Calculated properties

Task: estimate the rev-vdW-DF2 result for cubic AlAuScLi (F-43m).
Answer: me* 0.82 m_e